SrNbNO$_2$ (space group No. 108)
functional: PBEsol+DMFT
maximum dynamically screened moment of a d shell in the paramagnetic state: 0.000 Bohr magnetons
largest instantaneous d-shell moment m$_{inst}$: 1.455 Bohr magnetons

TiCu$_2$Ni$_2$ (space group No. 139), in the TiCu$_2$Al$_2$ lattice
functional: PBEsol+DMFT
maximum dynamically screened moment of a d shell in the paramagnetic state: 0.567 Bohr magnetons
largest instantaneous d-shell moment m$_{inst}$: 1.728 Bohr magnetons
quasiparticle mass enhancement: 1.952

Mo$_2$InGaO$_8$ (space group No. 44)
functional: PBEsol+DMFT
maximum dynamically screened moment of a d shell in the paramagnetic state: 1.381 Bohr magnetons
largest instantaneous d-shell moment m$_{inst}$: 1.966 Bohr magnetons

Ba$_2$RuRhGe$_2$ (space group No. 115), +1% uniaxial strain parallel to [100]
functional: PBEsol+DMFT
maximum dynamically screened moment of a d shell in the paramagnetic state: 0.055 Bohr magnetons
largest instantaneous d-shell moment m$_{inst}$: 1.431 Bohr magnetons
quasiparticle mass enhancement: 1.042

Pd$_2$CuIn (space group No. 139)
functional: PBEsol+DMFT
maximum dynamically screened moment of a d shell in the paramagnetic state: 0.000 Bohr magnetons
largest instantaneous d-shell moment m$_{inst}$: 0.656 Bohr magnetons
quasiparticle mass enhancement: 1.012

ZrTiSe$_4$ (space group No. 10), biaxial ε$_∥$ = -3%, (100) plane
functional: PBEsol+DMFT
maximum dynamically screened moment of a d shell in the paramagnetic state: 0.061 Bohr magnetons
largest instantaneous d-shell moment m$_{inst}$: 1.469 Bohr magnetons
quasiparticle mass enhancement: 1.062

BaCaMo$_4$O$_8$ (space group No. 38), +3.6% uniaxial strain parallel to [001]
functional: PBEsol+DMFT
maximum dynamically screened moment of a d shell in the paramagnetic state: 0.815 Bohr magnetons
largest instantaneous d-shell moment m$_{inst}$: 1.744 Bohr magnetons
quasiparticle mass enhancement: 3.107

CrCu$_3$ (space group No. 221)
functional: PBEsol+DMFT
remark: not the ground state
maximum dynamically screened moment of a d shell in the paramagnetic state: 4.199 Bohr magnetons
largest instantaneous d-shell moment m$_{inst}$: 4.300 Bohr magnetons

InMnGaF$_6$ (space group No. 149)
functional: PBEsol+DMFT
maximum dynamically screened moment of a d shell in the paramagnetic state: 4.921 Bohr magnetons
largest instantaneous d-shell moment m$_{inst}$: 4.929 Bohr magnetons

MnCoSi$_4$ (space group No. 123)
functional: PBEsol+DMFT
maximum dynamically screened moment of a d shell in the paramagnetic state: 0.331 Bohr magnetons
largest instantaneous d-shell moment m$_{inst}$: 1.776 Bohr magnetons
quasiparticle mass enhancement: 1.368

HfTiW$_6$ (space group No. 65)
functional: PBEsol+DMFT
maximum dynamically screened moment of a d shell in the paramagnetic state: 0.090 Bohr magnetons
largest instantaneous d-shell moment m$_{inst}$: 1.581 Bohr magnetons
quasiparticle mass enhancement: 1.021

MnZnP$_2$O$_7$ (space group No. 5)
functional: PBEsol+DMFT
maximum dynamically screened moment of a d shell in the paramagnetic state: 4.865 Bohr magnetons
largest instantaneous d-shell moment m$_{inst}$: 4.879 Bohr magnetons

Zr$_2$Nb$_2$CoIrSi$_4$ (space group No. 21)
functional: PBEsol+DMFT
maximum dynamically screened moment of a d shell in the paramagnetic state: 0.534 Bohr magnetons
largest instantaneous d-shell moment m$_{inst}$: 1.729 Bohr magnetons
quasiparticle mass enhancement: 1.290

L10 NiFe
functional: PBEsol+DMFT
maximum dynamically screened moment of a d shell in the paramagnetic state: 2.242 Bohr magnetons
largest instantaneous d-shell moment m$_{inst}$: 2.588 Bohr magnetons

Li$_3$Cr$_2$MoO$_6$ (space group No. 12)
functional: PBEsol+DMFT
maximum dynamically screened moment of a d shell in the paramagnetic state: 2.837 Bohr magnetons
largest instantaneous d-shell moment m$_{inst}$: 2.988 Bohr magnetons

Sn$_2$TiS$_3$Se$_3$ (space group No. 156), under 2 GPa pressure
functional: PBEsol+DMFT
maximum dynamically screened moment of a d shell in the paramagnetic state: 0.031 Bohr magnetons
largest instantaneous d-shell moment m$_{inst}$: 1.438 Bohr magnetons